According to r2SCAN+rVV10 on rescaled rev-vdW-DF2 geometries, the Rh(100) slab with a single Mo-for-Rh substitution at 1.8 Å depth (remark: the same calculation in rev-vdW-DF2 missed its lab check on pure metals) has a formation energy of substitutional Mo on the Rh site (referenced to the elemental solids) of -1.30 eV and an E_seg (vs. equivalent site 3.7 Å deep, negative when this site is preferred) of -0.50 eV.

At the r2SCAN+rVV10 on rescaled rev-vdW-DF2 geometries level, P in place of one Cu atom 2.5 Å below the Cu(110) surface (remark: the same calculation in rev-vdW-DF2 missed its lab check on pure metals) shows an energy change on replacing one copper atom with phosphorus drawn from gaseous PH₃ less 3/2 H₂, the removed atom going to solid copper of 0.01 eV and an E_seg (vs. equivalent site 3.7 Å deep, negative when this site is preferred) of 0.02 eV.

At the RPBE on rescaled rev-vdW-DF2 geometries level, the Si-terminated tetragonal MoSi₂(112) surface with one Si atom at 4.4 Å depth replaced by Sn (remark: the same calculation in rev-vdW-DF2 missed its lab check on pure metals) shows a substitution energy referenced to solid α-Sn and solid Si of 1.96 eV.

According to rev-vdW-DF2, Ru/Si-terminated CsCl-type RuSi(110) with one Ru atom replaced by Zn at a depth of 0.2 Å (remark: this method missed its lab check on pure metals) has a formation energy of substitutional Zn on the Ru site (referenced to the elemental solids) of 1.03 eV and an E_seg (vs. equivalent site 4.2 Å deep, negative when this site is preferred) of -1.73 eV.

At the rev-vdW-DF2 level, a substitutional indium impurity on a host site 4.0 Å below the stepped (321) face of molybdenum (remark: this method missed its lab check on pure metals) shows an energy change on replacing one molybdenum atom with indium drawn from gaseous InH₃ less 3/2 H₂, the removed atom going to solid molybdenum of -1.07 eV.

At the BEEF-vdW on rescaled rev-vdW-DF2 geometries level, Ru in place of one Ni atom 5.0 Å below the Ni/Si-terminated NiSi(010) surface (axes b < a < c) (remark: the same calculation in rev-vdW-DF2 missed its lab check on pure metals) shows a formation energy of substitutional Ru on the Ni site, referenced to solid Ru and ferromagnetic solid Ni of 0.03 eV.

At the RPBE on rescaled rev-vdW-DF2 geometries level, the Ga_Ru defect 1.3 Å beneath the Al-terminated (100) surface of RuAl (remark: the same calculation in rev-vdW-DF2 missed its lab check on pure metals) shows an energy change on replacing one ruthenium atom with gallium drawn from gaseous GaH₃ less 3/2 H₂, the removed atom going to solid ruthenium of 0.27 eV and an E_seg (vs. equivalent site 4.3 Å deep, negative when this site is preferred) of 0.96 eV.

At the r2SCAN+rVV10 on rescaled rev-vdW-DF2 geometries level, In substituting for one Si atom at a depth of 0.6 Å in Si-terminated C54 TiSi₂(111) (lattice parameters a < b < c) (remark: the same calculation in rev-vdW-DF2 missed its lab check on pure metals; the clean surface is partly reconstructed) shows an energy change on replacing one silicon atom with indium drawn from gaseous InH₃ less 3/2 H₂, the removed atom going to solid silicon of -1.61 eV and an E_seg (vs. equivalent site 4.4 Å deep, negative when this site is preferred) of -1.18 eV.

According to rev-vdW-DF2, Sn substituting for one Al atom at a depth of 2.3 Å in Al-terminated θ-CuAl₂(001) (remark: this method missed its lab check on pure metals) has a substitution energy referenced to solid α-Sn and solid Al of 0.75 eV and an E_seg (vs. equivalent site 4.7 Å deep, negative when this site is preferred) of 0.04 eV.

At the RPBE on rescaled rev-vdW-DF2 geometries level, the Ru_Zr defect 4.6 Å beneath the Si-terminated (021) surface of ZrSi₂ (axes c < a < b) (remark: the same calculation in rev-vdW-DF2 missed its lab check on pure metals) shows a formation energy of substitutional Ru on the Zr site (referenced to the elemental solids) of 2.49 eV.

At the BEEF-vdW on rescaled rev-vdW-DF2 geometries level, a single W-for-Ru substitution in the uppermost atomic plane of Ru(0001) (remark: the same calculation in rev-vdW-DF2 missed its lab check on pure metals) shows a formation energy of substitutional W on the Ru site (referenced to the elemental solids) of -0.06 eV and an E_seg (vs. equivalent site 4.2 Å deep, negative when this site is preferred) of 0.13 eV.

According to RPBE on rescaled rev-vdW-DF2 geometries, As in place of one Ti atom 0.2 Å below the TiN(100) surface (As moves off-site on relaxation) (remark: the same calculation in rev-vdW-DF2 missed its lab check on pure metals; run without spin, though it may be magnetic) has an energy change on replacing one titanium atom with arsenic drawn from gaseous AsH₃ less 3/2 H₂, the removed atom going to solid titanium of 3.59 eV and an E_seg (vs. equivalent site 4.2 Å deep, negative when this site is preferred) of -2.59 eV.

At the RPBE on rescaled rev-vdW-DF2 geometries level, substitutional C on the Rh site 0.5 Å below the Si-terminated (011) surface of MnP-type RhSi (off-site relaxation of C, indices for a cell with b < a < c) (remark: the same calculation in rev-vdW-DF2 missed its lab check on pure metals) shows a substitution energy of C for Rh (C referenced to gas-phase CH₄ minus 2 H₂, Rh to solid Rh) of 5.10 eV.

According to PBEsol on r2SCAN geometries, Cu substituting for Zr in amorphous Zr₆₁Ni₃₉ (mean value over the sites sampled) (remark: not checked against measurements; a learned potential made the glass; only 2 sites gave a value) has an E_sub with μ_Cu and μ_Zr set to the bulk elements of 0.76 eV.

According to r2SCAN+rVV10 on rescaled rev-vdW-DF2 geometries, Cl in place of one N atom 4.8 Å below the N-terminated ε-TaN(10-11) surface (remark: the same calculation in rev-vdW-DF2 missed its lab check on pure metals) has a substitution energy (Cl taken from gaseous HCl minus ½ H2, N returned to gaseous NH3 minus 3/2 H2) of 5.89 eV.

At the r2SCAN+rVV10 on rescaled rev-vdW-DF2 geometries level, the Ir(111) slab with a single Sn-for-Ir substitution at 2.2 Å depth (remark: the same calculation in rev-vdW-DF2 missed its lab check on pure metals) shows a substitution energy referenced to solid α-Sn and solid Ir of 0.30 eV and an E_seg (vs. equivalent site 4.4 Å deep, negative when this site is preferred) of -0.33 eV.